DFT results

| crystal | space group | functional | mean combined spin moment of each Eu atom and the polarization it induces [μ_B] |
|---|---|---|---|
| EuIn$_{2}$As$_{2}$ | P6$_{3}$/mmc | r2SCAN+U | 6.98 |